Calculated properties

PBEsol on r²SCAN+rVV10 geometries run on polar Pca2_1 Hf0.5Zr0.5O2(111) slab between the (0001) faces of two ruthenium electrodes shorted together, 6 cation planes thick, ordered alloy, hcp Ru strained to fit the film, abrupt single-domain model, polarization counted from cubic fluorite, with 1/2 O added and 1/2 H added for each outermost cation at its top interface, polarized toward the top interface (remark: the same calculation in HSE06 missed its lab check; the film became distorted at an interface) finished: electron Schottky barrier height with polarization pointing away from the interface = 1.71 eV, electron barrier height for polarization directed toward the interface = 2.28 eV, depth of the valence-band maximum below the electrode Fermi level (P away from the interface) = 2.37 eV, hole barrier Φh at the interface with positive bound polarization charge = 1.80 eV
PBEsol on r²SCAN+rVV10 geometries run on a shorted capacitor of tetragonal (P4mm) BaTiO3 (001) between Rh(001) electrodes, 17 cation planes thick, ending in BaO, fcc Rh strained to fit the film, abrupt single-domain model (remark: the same calculation in HSE06 missed its lab check; a band edge may be pinned at the Fermi level) finished: electron Schottky barrier height with polarization pointing away from the interface = 0.23 eV, electron barrier height for polarization directed toward the interface = 0.59 eV, depth of the valence-band maximum below the electrode Fermi level (P away from the interface) = 1.60 eV, hole barrier Φh at the interface with positive bound polarization charge = 1.25 eV
r²SCAN+rVV10 run on Pca21 HfO2(001) capacitor with VO2-terminated SrVO3(001) electrodes under short-circuit boundary conditions, 8 cation planes thick, cubic perovskite SrVO3 strained to fit the film, abrupt single-domain model, polarization counted from cubic fluorite (remark: the same calculation in HSE06 missed its lab check; the electrode is strained by up to 7.2%; an electrode reconstructed; sensitive to spin) finished: electron Schottky barrier height with polarization pointing away from the interface = 2.49 eV, electron barrier height for polarization directed toward the interface = 3.10 eV, depth of the valence-band maximum below the electrode Fermi level (P away from the interface) = 2.51 eV, hole barrier Φh at the interface with positive bound polarization charge = 1.91 eV
TASK on r²SCAN+rVV10 geometries run on tetragonal PbTiO3(001) thin film (space group P4mm) with platinum (001) top and bottom electrodes shorted together, 17 cation planes thick, ending in PbO, fcc Pt strained to fit the film, abrupt single-domain model, with Sr in place of all the outermost cations at its top interface, polarized toward the top interface (remark: the same calculation in HSE06 missed its lab check; carriers spilled into the film in r2SCAN+rVV10, so barriers and fields reflect a pinned band edge, not the interface) finished: electron Schottky barrier height with polarization pointing away from the interface = 1.38 eV, electron barrier height for polarization directed toward the interface = -0.29 eV, depth of the valence-band maximum below the electrode Fermi level (P away from the interface) = 1.11 eV, hole barrier Φh at the interface with positive bound polarization charge = 2.78 eV
r²SCAN+rVV10 run on Pca21 Hf0.5Zr0.5O2(001) capacitor with SrO-terminated SrVO3(001) electrodes under short-circuit boundary conditions, 8 cation planes thick, ordered alloy, cubic perovskite SrVO3 strained to fit the film, abrupt single-domain model, polarization counted from cubic fluorite (remark: the same calculation in HSE06 missed its lab check; the electrode is strained by up to 6.8%; sensitive to spin) finished: electron Schottky barrier height with polarization pointing away from the interface = 1.68 eV, electron barrier height for polarization directed toward the interface = 2.03 eV, depth of the valence-band maximum below the electrode Fermi level (P away from the interface) = 2.93 eV, hole barrier Φh at the interface with positive bound polarization charge = 2.58 eV
HSE06 band edges on the r²SCAN+rVV10 line-up run on wurtzite-phase AlN(0001) layer between two iridium (111) contacts held at the same potential, 8 cation layers thick, fcc Ir strained to match the film, abrupt interfaces, single domain (remark: this method missed its lab check) finished: electron Schottky barrier height with polarization pointing away from the interface = 3.33 eV, electron barrier height for polarization directed toward the interface = 3.53 eV, depth of the valence-band maximum below the electrode Fermi level (P away from the interface) = 2.34 eV, hole barrier Φh at the interface with positive bound polarization charge = 2.15 eV
r²SCAN+rVV10 run on short-circuited MoN(0001)/Ga0.67Sc0.33N(0001)/MoN(0001) capacitor with a wurtzite film and N-terminated electrodes, film thickness: 8 cation planes, alloy order: zigzag minority-cation chains, electrodes: NiAs-type MoN strained to the film, interfaces: abrupt, single domain (remark: the same calculation in HSE06 missed its lab check; an electrode reconstructed) finished: electron Schottky barrier height with polarization pointing away from the interface = 2.91 eV, electron barrier height for polarization directed toward the interface = 2.68 eV, depth of the valence-band maximum below the electrode Fermi level (P away from the interface) = 0.55 eV, hole barrier Φh at the interface with positive bound polarization charge = 0.78 eV
PBEsol on r²SCAN+rVV10 geometries run on a shorted capacitor of wurtzite AlN (0001) between Ta(111) electrodes, 8 cation planes thick, bcc Ta strained to fit the film, abrupt single-domain model (remark: the same calculation in HSE06 missed its lab check; an electrode reconstructed) finished: electron Schottky barrier height with polarization pointing away from the interface = 2.09 eV, electron barrier height for polarization directed toward the interface = 2.16 eV, depth of the valence-band maximum below the electrode Fermi level (P away from the interface) = 2.13 eV, hole barrier Φh at the interface with positive bound polarization charge = 2.07 eV
PBEsol on r²SCAN+rVV10 geometries run on a shorted capacitor of polar (Pca21) HfO2 (001) between Ni-ended NiSi2(001) electrodes, 8 cation planes thick, fluorite-type NiSi2 strained to fit the film, abrupt single-domain model, polarization counted from cubic fluorite (remark: the same calculation in HSE06 missed its lab check; the electrode is strained by up to 6.7%) finished: electron Schottky barrier height with polarization pointing away from the interface = 2.52 eV, electron barrier height for polarization directed toward the interface = 2.64 eV, depth of the valence-band maximum below the electrode Fermi level (P away from the interface) = 1.88 eV, hole barrier Φh at the interface with positive bound polarization charge = 1.76 eV
HSE06 band edges on the r²SCAN+rVV10 line-up run on MFM capacitor of tetragonal (P4mm) BaTiO3 (001) with its Rh-terminated RhAl(001) top and bottom electrodes shorted, BaO-terminated film of 17 cation planes, RhAl electrodes (CsCl structure) coherently strained to the film, sharp interfaces, monodomain (remark: this method missed its lab check; the electrode is strained by up to 5.7%) finished: electron Schottky barrier height with polarization pointing away from the interface = 0.82 eV, electron barrier height for polarization directed toward the interface = 0.86 eV, depth of the valence-band maximum below the electrode Fermi level (P away from the interface) = 2.52 eV, hole barrier Φh at the interface with positive bound polarization charge = 2.47 eV
PBEsol with a finer k-mesh on r²SCAN+rVV10 geometries run on tetragonal BaTiO3(001) thin film (space group P4mm) with chromium (001) top and bottom electrodes shorted together, tFE = 17 cation layers, TiO2-terminated, BCC Cr strained to the ferroelectric's lattice, sharp interfaces, single domain (remark: the same calculation in HSE06 missed its lab check; sensitive to spin; carriers spilled into the film in r2SCAN+rVV10, so barriers and fields reflect a pinned band edge, not the interface) finished: electron Schottky barrier height with polarization pointing away from the interface = 0.41 eV, electron barrier height for polarization directed toward the interface = -0.11 eV, depth of the valence-band maximum below the electrode Fermi level (P away from the interface) = 1.40 eV, hole barrier Φh at the interface with positive bound polarization charge = 1.92 eV
PBEsol on r²SCAN+rVV10 geometries run on capacitor at V = 0 (film: wurtzite Ga0.67Sc0.33N (0001), both electrodes: NbN (111) with N termination), 8 cation layers, ordered alloy whose minority cations form zigzag chains, rocksalt NbN pseudomorphic to the film, single ferroelectric domain, abrupt junctions (remark: the same calculation in HSE06 missed its lab check; the electrode is strained by up to 6.2%; an electrode reconstructed) finished: electron Schottky barrier height with polarization pointing away from the interface = 1.73 eV, electron barrier height for polarization directed toward the interface = 1.23 eV, depth of the valence-band maximum below the electrode Fermi level (P away from the interface) = 1.29 eV, hole barrier Φh at the interface with positive bound polarization charge = 1.79 eV